First-principles data

| Compound | Space group | Functional | Result |
|---|---|---|---|
| Sc16O15 | R-3m | r2SCAN | resistivity times mean free path along worst axis 14.9 ×10⁻¹⁶ Ω m² |
| Mo1 Nb2 Ta1 | I4/mmm | r2SCAN | electrons per atom (filled shells, Ta 5d) 3.9; band centre from the Fermi level (filled shells, Ta 5d) -1.82 eV; electrons per atom (filled shells, Nb 4d) 4.2; band centre from the Fermi level (filled shells, Nb 4d) -1.76 eV; electrons per atom (filled shells, Mo 4d) 5.3; band centre from the Fermi level (filled shells, Mo 4d) -1.92 eV |